Simulation summary

boron-doped diamond (Fd-3m, 1.56% of C sites substituted, 2.8×10²¹ cm⁻³) (periodic array of neutral dopants, at the undoped r2SCAN lattice, no spin-orbit coupling) was studied in LAK on r²SCAN geometries (remark: the same calculation in HSE06 missed its lab check), where its calculated change in Eg with doping (host-like valence edge to host-like conduction edge) equals -0.132 eV.

gaseous Ru(O2CH)3⁻ (singlet, anion of: tris(formato)ruthenium) was studied in r²SCAN-D4//ωB97X-D3(BJ), where its S–T gap E_triplet − E_singlet (without ZPVE) equals 0.21 eV.